Calculated properties

Q: What does a mean-field microkinetic model on RPBE//rev-vdW-DF2 (worse than guessing on published processes) give for the thermal CpCo(CO)2 + N2O ALD process for Co on the Co(0001) surface (doses: 10 Pa for 2 s then 100 Pa for 10 s, with 5 s purges) (remark: this model missed its lab check; the model has no sink for the precursor's carbon, so any that stays limits growth; self-limited growth, with solid C favoured)?
A: The net growth per cycle (GPC) of Co at 400 °C is 0.84 atoms/nm².